compound, case, functional, calculated smallest direct gap [eV], measured
β-silicon nitride(0001), thickness t = 4.4 Å, PBE0@PBE, 3.497, "bulk Si3N4 (γ, spinel, Fd-3m): band gap 5.05 eV"